First-principles data

Ra2MgF6 (space group I4/mmm), (100) facet, 4.1 Å film
functional: PBEsol
theoretical minimum direct band gap: 6.192 eV

BeZn3S2Se2 (space group R3m)
functional: HSE06
formation energy from the elements: -0.93 eV atom⁻¹

LaCr4Al8 (space group C2/m)
functional: mBEEF
near-Fermi-level density of states (DOS, window half-width ≈ 0.4 eV): 0.575 states/eV per atom
electron spin polarization in an energy window around E_F: -8.91 %
largest local spin magnetic moment μ_spin: 1.309 μ_B

LaFe (space group R-3m), (11-20) surface, 7.9 Å film
functional: HSE06
remark: doubtful: the result may owe much to the strain of another method's geometry
largest local spin magnetic moment μ_spin: 2.515 μ_B

HfScZr6Sb4P4 (space group Cm)
functional: BEEF-vdW
remark: doubtful: it includes the strain energy of another functional's geometry
alloy formation enthalpy from the P3m1 parent compounds HfZr3Sb2P2 and ScZr3Sb2P2: -2.513 meV per atom

La4CoTe2 (space group I4/mmm), (100) facet, 12.1 Å film
functional: r2SCAN+rVV10
near-Fermi-level density of states (DOS, window half-width ≈ 0.2 eV): 1.001 states/eV per atom

CrRh3 (space group P63/mmc)
functional: r2SCAN
near-Fermi-level density of states (DOS, window half-width ≈ 0.2 eV): 1.086 states/eV per atom
electron spin polarization in an energy window around E_F: 25.49 %
largest local spin magnetic moment μ_spin: 2.846 μ_B

CaZnGe (space group P6_3/mmc), Ni_Zn defect, 1 in 8
functional: r2SCAN
near-Fermi-level density of states (DOS, window half-width ≈ 0.4 eV): 0.290 states/eV per atom

Ag2Zn2Sn (space group P4/mbm), (101) facet, 10.7 Å film
functional: HSE12s
remark: doubtful: it includes the strain energy of another functional's geometry
specific surface energy: 0.52 J m⁻²

ZrReSe4 (space group P-1)
functional: r2SCAN+D3(BJ)
unit-cell edge length a: 6.696 Å
lattice parameter b: 6.947 Å
c-axis length: 7.013 Å

Ti4Nb3N7 (space group C2/m), neutral V_Ti defect (site 2 of 2), 42-atom cell
functional: r2SCAN
near-Fermi-level density of states (DOS, window half-width ≈ 0.4 eV): 0.351 states/eV per atom

PbSnS2 (space group Pmmn), (100) facet, 8.2 Å film
functional: HSE06
theoretical band gap: 1.56 eV
lab value: bulk PbSnS2 (Pnma): optical gap = 1.05 eV

Zr2Zn3 (space group Fdd2), (100) facet, 4.6 Å film
functional: r2SCAN
average nearest-neighbor distance ⟨d_NN⟩: 2.720 Å
z_max − z_min of the slab's atomic positions: 3.254 Å
minimum distance between any two atoms: 2.682 Å

Sc3ZrN4 (space group Cmmm), O_N defect (next to 4 Sc and 2 Zr), 1 in 16
functional: r2SCAN
ΔE_sub: -2.09 eV

CoSe2, slab model of the (001) surface, about 10 Å thick, with Te for the outermost Se
functional: PBEsol
WF: 4.92 eV

ordered Ba0.5Sr0.25Ca0.25S (space group P2/m), P_S defect (next to 3 Ba, 1 Ca and 2 Sr), 1 in 16
functional: RS-DDH
total spin moment per cell: 1 μ_B

Rb5CuSb2 (space group R-3m)
functional: AM05
harmonic mean of the directional hole effective masses: 1.119 m_e

HfPd2Si2 (space group I4/mmm), (100) surface, 7.8 Å film
functional: vdW-DF3-opt1
remark: doubtful: it includes the strain energy of another functional's geometry
specific surface energy: 1.96 J m⁻²

BaAu2Si (space group I4_1/amd), (110) facet, 3.8 Å film
functional: PBEsol
specific surface energy: 0.70 J m⁻²

CsMoTeO6 (space group P312), (11-20) surface, 5.4 Å film
functional: HSE06
remark: doubtful: the cells may differ in a second way, such as a distortion that only some of them made, so their differences needn't come from the stated change
theoretical band gap: 0.82 eV

Na2AgTlF6 (space group R3), neutral V_Tl defect, 40-atom cell
functional: GW (G0W0 from r2SCAN)
theoretical largest gap near E_F: 3.534 eV
theoretical occupied-unoccupied gap: 3.534 eV

TaNb14Mo (space group P4/mmm), neutral V_Nb defect (site 4 of 5), 32-atom cell, from the pure elements
functional: HSE06
remark: doubtful: it includes the strain energy of another functional's geometry
defect formation energy: 2.59 eV

Ag3Al7 (space group C2/m), (110) facet, 5.8 Å film
functional: vdW-DF-C09
theoretical band gap: 0.00 eV

MoRhCo2 (space group P3m1), (11-20) facet, 4.0 Å film
functional: r2SCAN
specific surface energy: 2.40 J m⁻²